First-principles data

* AgBHg₂S₄ [Pmn2₁, No. 31]: r²SCAN volume 20.8 Å³ per atom
* Al₃Ca₃O₁₄SbSi₂ [P321, No. 150]: r²SCAN formation energy -3.08 eV per atom